Simulation summary

monoclinic arsenic telluride, Mo-on-As substitution (MoAs) (6-fold site), 8.33% Mo / rev-vdW-DF2 / net spin moment of the cell 3.002 μB / largest spin moment on one atom 1.929 μB